Computed values

HSE06-D3//r²SCAN+rVV10 predicts that ZnEt2 adsorbed on Ge(111), with one Cl on each top Ge atom (adsorbed without dissociation, 0.80/nm²) (remark: not checked against measurements; at best metastable, as a reacted form is lower in r2SCAN+rVV10) has an adsorption energy (negative if bound) of -0.42 eV.
PBEsol at r²SCAN's lattice predicts that a pair made of an Y-on-Al substitution and a C-on-Al substitution in α-alumina (charge -1, C1 symmetry, local vibrational mode: the highest of 2 found about its light atoms) (remark: its lab check passed, but had no case like this; the structure may be metastable in r2SCAN) has a harmonic wavenumber of 981 cm-1.
HSE predicts that H at an interstitial site in amorphous In-Sn-Zn oxide (In:Sn:Zn = 1:1:1 at. ratio) (EF at CBM, ½H2 as reference state, 150-atom structure no. 2) (remark: a learned potential made the glass; not checked against measurements) has a formation energy at the most stable site (charge +1) of -1.63 eV and a formation energy at the most stable site (charge -1, counting only the hydride at -1) of 0.87 eV.
RPBE ΔSCF on r²SCAN+rVV10 geometries gives a Si atom (bonded to N and 3 C) of intact adsorbed trimethyl(pyrrolidino)silane on bare (110)-oriented tungsten surface (adsorbed at a surface density of 0.88 × 10¹⁴ per cm²) (remark: not checked against measurements; the hole is probably overscreened in this small cell) a core-level Si 2p3/2 binding-energy shift (relative to Si bonded to N and 3 C in gaseous SiMe3(NC4H8), after adding the adsorbate-free surface's work function) of 0.29 eV.
HSE06 on r²SCAN geometries gives an In atom (bonded to 6 O at 2.12 to 2.32 Å) in amorphous In-Zn-O with In:Zn = 5:1 (pristine, quenched model 5) (remark: such values missed their lab check, which had only other elements; a learned potential made the glass) a quadrupole coupling C_Q of ¹¹⁵In of -152 MHz.
RPBE//rev-vdW-DF2 predicts that the reaction Al(N(CH3)2)3* → Al(N(CH3)2)2* + N(CH3)2* on Al-terminated RuAl(100) precovered with 1.9 dmbd per nm² (1.61 nm² cell, dmbd: 2,3-dimethylbutadiene) (remark: the layer rearranges into a higher form than its reference, and a lower one may exist; it binds differently on the clean surface) has an energy of the transition state less that on the clean surface, both relative to the gas of 4.15 eV.
optB86b-vdW on r²SCAN geometries gives Au on Os's site in OsAl (Pm-3m) (rich limits set by the pure elements or spontaneous vacancies, ignoring other compounds) (remark: not checked against measurements) a solution energy (Os-rich, Au from bulk Au) of -0.26 eV and a solution energy (Al-rich, Au from bulk Au) of -1.00 eV.
transition-state theory on r²SCAN+rVV10 predicts that the reaction SiH2Cl2 → SiH2Cl* + Cl* (dissociative adsorption) on pristine TiN(100) surface (1.16 nm² simulation cell) (remark: this method missed its lab check on barriers; its electronic state is in doubt) has a log10 of the rate constant of crossing the barrier in s⁻¹ (from the adsorbed state, 100 °C) of 8.5, a log10 of the rate constant of crossing the barrier in s⁻¹ (from the adsorbed state, 200 °C) of 9.6, a log10 of the rate constant of crossing the barrier in s⁻¹ (from the adsorbed state, 300 °C) of 10.3 and a log10 of the rate constant of crossing the barrier in s⁻¹ (from the adsorbed state, 400 °C) of 10.8.
optB88-vdW on rev-vdW-DF2 geometries predicts that an ordered monolayer of the carboxylic acid C12H22O2 (R-COOH → RCOO* + ½ H2, R = undec-10-enyl) on bare Mo(110) (4.09 molecules per nm², 2 per cell) (remark: this kind of calculation missed its lab check; such changes were mostly too negative; noisy by about 0.05 eV; a carboxylate has bent over, and binds through its carbon too) has a change in work function on coating of -0.47 eV.
GGA-PBEsol gives Mn_5 cluster on uncovered β-Si3N4(0001) (minimum-energy configuration found, non-reacted with the surface) (remark: the same calculation in r2SCAN+rVV10 missed its lab check; an atom lies within the surface; the surface is metastable, as it has a lower form) an energy to detach one atom as an isolated adatom of -0.79 eV.
ωB97M-V/SMD//B3LYP-D4 predicts that aqueous Sn-O scission with H3PO4 as the etching species (Sn(OH)3-OSn(OH)3 cluster for SnO2) (extra explicit waters: 2, etchant: 1 M, path: new group binds to the metal first) (remark: this method missed its lab check; no saddle was found, so a constrained structure stands in for it; includes the metal's uptake of water; the metal may hold too few waters; forms with a further bridge, which can be much lower, were left out) has a Gibbs energy of the second transition state relative to the separated reactants (Sn-O forms, 25 °C) of -97.0 kJ/mol and a Gibbs energy of the third transition state relative to the separated reactants (Sn-O breaks, 25 °C) of -65.8 kJ/mol.
r²SCAN+rVV10 gives a top La atom (originally bonded to 6 O) carrying 3 Cl and 2 NH3 (the surface has 3 H on its O atoms) on adsorbate-free hexagonal La2O3(0001) surface (in-plane supercell area: 1.20 nm2) (remark: a state may be metastable) a Bader charge of the La atom of 2.14 e, a total Bader charge of the ligands of -2.33 e, an outward displacement of the La atom of 1.25 Å, a length of the La atom's shortest bond to the surface of 2.30 Å and a number of the La atom's remaining bonds to the surface of 3.